DFT results

Ru₂GeSi [Pmn2₁] by PET-OMat-S (machine-learned potential) → energy of formation -0.38 eV/atom
thallium chromium oxide Tl₂Cr₄O₉ [P3̄c1] by PBE+U → energy of formation -1.85 eV/atom
scandium tantalum niobium oxide Sc₂TaNbO₈ [C2] by MACE-MPA-0 (machine-learned potential) → energy of formation -3.22 eV/atom
BiSbTe₃, 2D sheet by r2SCAN → energy of formation -0.17 eV/atom
Ce-La-Fe-Pb compound CeLaFe₂Pb₂ [P4mm] by PET-OMat-S (machine-learned potential) → energy of formation -0.09 eV/atom
CaCd₂PSb [P3m1] by PBE → energy of formation -0.49 eV/atom
WTaSeTe₃ [Pm] by LAK (remark: doubtful: it includes the strain energy of another functional's geometry) → energy of formation -0.17 eV/atom
Ga₂AlN₂Sb [P3m1] by PBE → energy of formation -0.38 eV/atom